Task: estimate the r2SCAN meta-GGA result for the (20-21) facet of Zr2InC MAX phase (P6_3/mmc, #194).
Answer: specific surface energy 1.84 J/m^2

Q: What does r2SCAN+rVV10 give for the (13-2) facet of HfZr2Cl6 (Cm, #8)?
A: The specific surface energy is 0.70 J/m^2.

Task: estimate the r2SCAN meta-GGA result for the (112) surface of Mn2FeAl (Imm2).
Answer: specific surface energy 1.93 J/m^2

Task: estimate the r2SCAN meta-GGA result for the (201) facet of Ir5Si4 (P4/m, #83).
Answer: specific surface energy 1.08 J/m^2

Task: estimate the r2SCAN meta-GGA result for the (100) surface of ThMnCu4 (F-43m).
Answer: specific surface energy 1.55 J/m^2

Task: estimate the r2SCAN meta-GGA result for the (10-14) facet of NdSmAl2O6 (R32, #155).
Answer: specific surface energy 1.55 J/m^2

Q: What does r2SCAN meta-GGA give for the (01-11) facet of GaHf2NTe2 (P-3m1, #164) (remark: perhaps lowered by a distortion)?
A: The specific surface energy is 0.06 J/m^2.

Task: estimate the r2SCAN meta-GGA result for the (010) surface of La2OsPtAl2 (Pmc21).
Answer: specific surface energy 1.17 J/m^2

Task: estimate the r2SCAN meta-GGA result for the (100) facet of MnOs2 (Cmcm, #63).
Answer: specific surface energy 2.96 J/m^2

Task: estimate the r2SCAN meta-GGA result for the (100) facet of KInTe2 (I4/mcm, #140).
Answer: specific surface energy 0.19 J/m^2

Task: estimate the r2SCAN+rVV10 result for the (110) facet of Ge3Se4Br4 (P-42m, #111).
Answer: specific surface energy 0.07 J/m^2

Q: What does r2SCAN+rVV10 give for the (010) facet of Ca4InO (Cmcm, #63)?
A: The specific surface energy is 0.70 J/m^2.

Task: estimate the r2SCAN meta-GGA result for the (10-10) surface of MgCo3B2 (P6/mmm) (no spin).
Answer: specific surface energy 2.50 J/m^2

Q: What does r2SCAN+rVV10 give for the (10-2) facet of In3BiTe (P2_1/m, #11) (remark: perhaps lowered by a distortion)?
A: The specific surface energy is 0.35 J/m^2.

Q: What does r2SCAN meta-GGA give for the (001) surface of Pb15Zr16TeO48 (Cm) (remark: perhaps lowered by a distortion)?
A: The specific surface energy is 0.86 J/m^2.

Q: What does r2SCAN+U+rVV10 give for the (10-1) facet of PdV2O6 (P-1, #2)?
A: The specific surface energy is 0.91 J/m^2.

Task: estimate the r2SCAN meta-GGA result for the (100) facet of PtCuBe2 (Fm-3m, #225).
Answer: specific surface energy 1.87 J/m^2

Task: estimate the r2SCAN meta-GGA result for the (101) facet of Ga3BO6 (Pnma, #62).
Answer: specific surface energy 1.17 J/m^2

Q: What does r2SCAN meta-GGA give for the (111) surface of Ag2CrO4 (Fddd) (no spin)?
A: The specific surface energy is 0.39 J/m^2.

Q: What does r2SCAN meta-GGA give for the (120) surface of Sc5Pd4Pt5ZnSn4 (I-4)?
A: The specific surface energy is 1.23 J/m^2.

Q: What does r2SCAN+rVV10 give for the (101) facet of Mg3In2Sn3As8 (P-42m, #111)?
A: The specific surface energy is 0.74 J/m^2.

Q: What does r2SCAN meta-GGA give for the (203) facet of TaMo4Si (P4_2/mmc, #131)?
A: The specific surface energy is 2.70 J/m^2.

Q: What does r2SCAN+rVV10 give for the (010) surface of Al7As3P2S3 (Pmc21)?
A: The specific surface energy is 0.78 J/m^2.

Task: estimate the r2SCAN meta-GGA result for the (010) facet of Cu2SiSe3 (Cc, #9).
Answer: specific surface energy 0.54 J/m^2